Simulation summary

Crystal  Space group  Case  Theory  Remark  ²⁹Si isotropic hf coupling (A_xx + A_yy + A_zz)/3 [MHz]  Axial component b of the ²⁹Si hyperfine tensor (A∥ = a + 2b) [MHz]
3C-carborundum  -  copper-on-silicon substitution (Cu_Si), 3C polytype, charge -1, spin 1, about C3v symmetry, nucleus: Si with 4 C at 1.84 to 1.90 Å, 3.13 Å from the atom with the most spin, mean of 3 alike  PBEsol on HSE06 geometries  the isotropic part lacks core polarization  6.36  0.14
diamond cubic elemental silicon  Fd-3m  chlorine in an interstitial position (Cl_i), charge 0, spin 1/2, about C2 symmetry, nucleus: Si with 4 Si at 2.33 to 2.36 Å, 5.51 Å from the atom with the most spin, mean of 4 alike  DD-PBE0 on HSE06 geometries  the cell is far too small for this state; sensitive to the k-mesh; the isotropic part lacks core polarization  -13.7  -0.44
HfSiO4  I41/amd  N on O's site next to Si on Hf's site, charge 0, spin 1/2, about Cs symmetry, nucleus: Si with 5 O at 1.80 to 2.00 Å, 1 N at 1.93 Å and 1 Si at 2.61 Å, part of the defect, 1.93 Å from the atom with the most spin  PBEsol on HSE06 geometries  the isotropic part lacks core polarization  41.0  0.95
beta-Si3N4  P63/m  Hf on Si's site next to P on Si's site, charge 0, spin 1/2, about C1 symmetry, nucleus: Si with 4 N at 1.68 to 1.76 Å, 2.93 Å from the atom with the most spin  DD-PBE0 on HSE06 geometries  this charge is never the stable one; the isotropic part lacks core polarization  0.11  -3.46